Calculated properties

- wurtzite gallium nitride, Fe_Ga–Ca_Ga pair, charge 0, spin 2, about Cs symmetry, nucleus: Ga with 4 N at 1.93 to 1.98 Å, 3.13 Å from the atom with the most spin, mean of 2 alike: r2SCAN on HSE06 geometries ⁶⁹Ga nuclear quadrupole coupling eQV_zz/h 13.0 MHz, Voronoi spin population of the atom 0.006 electrons